First-principles data

## Hf3Si3As2Te (space group P4/nmm)
r2SCAN results
ΔHf: -0.76 eV/atom

## trigonal ordered Ge₀.₁₂₅Si₀.₈₇₅C (space group P3m1)
r²SCAN+rVV10 results
ΔHf: -0.23 eV/atom

## Ca2FeGaO6 (space group P21/c)
r²SCAN+rVV10 results
ΔHf: -2.39 eV/atom

## tetragonal LiCuMg₂Te₂I₂ (space group P4̄2₁m)
HSE06 results
ΔHf: -0.94 eV/atom

## tetragonal VCo₃Si₆ (space group P4̄c2)
r2SCAN results
ΔHf: -0.15 eV/atom

## tetragonal ScZr₁₁N₁₆ (space group P4̄)
r2SCAN results
ΔHf: -1.71 eV/atom

## tetragonal AgCu₂TaTe₄ (space group P4̄2m)
r2SCAN results
ΔHf: -0.32 eV/atom

## CsInRu(CN)6 (space group F-43m)
r2SCAN results
ΔHf: -0.08 eV/atom

## orthorhombic YScCoRuGa₂ (space group Pmc2₁)
r2SCAN results
ΔHf: -0.52 eV/atom

## orthorhombic RuSi (space group Pnma)
PBEsol results
ΔHf: -0.61 eV/atom
lab value: RuSi (phase not stated): formation enthalpy = -15.9 kcal/mol (298 K)

## orthorhombic CuInSe₂ (space group Pmc2₁)
r²SCAN+rVV10 results
ΔHf: -0.53 eV/atom
lab value: CuInSe2 (I-42d): formation enthalpy = -200 kJ/mol

## trigonal LaTh₂SbTe₂ (space group P3̄m1)
r²SCAN+rVV10 results
ΔHf: -1.37 eV/atom

## monoclinic Hf₁₆Ta₄TlC₁₆Sb₈ (space group C2/m)
r²SCAN+rVV10 results
ΔHf: -0.85 eV/atom

## tetragonal LaCoSb₂ (space group P4/nmm)
r2SCAN results
ΔHf: -0.73 eV/atom

## rhombohedral SiNH (space group R3m)
r²SCAN+rVV10 results
ΔHf: -0.66 eV/atom

## rhombohedral AgAu₃Sc₄O₈ (space group R3̄m)
PBEsol results
ΔHf: -2.28 eV/atom